clean GaP(110), reaction As (adatom) + P (top layer) → As (top layer) + P (adatom) (an adatom's exchange into the top layer), 1.25 nm² cell by r2SCAN+rVV10 (remark: not checked against measurements; a lower path may exist) -> activation barrier 1.15 eV, reverse barrier 0.71 eV
bare MgO(100), etch step CF3I(g) → CF3 (on 2 Mg and 1 O) + I (on 2 Mg) (CF3I breaking its C-I bond), 1.41 nm² cell by HSE06-D3(BJ)//r2SCAN+rVV10 (remark: not checked against measurements; a lower path may exist) -> activation barrier (from the adsorbed state) 2.44 eV, transition-state energy (relative to the separated reactants) 1.89 eV, reverse barrier 3.75 eV, overall barrier (largest rise from any state to a later one) 2.44 eV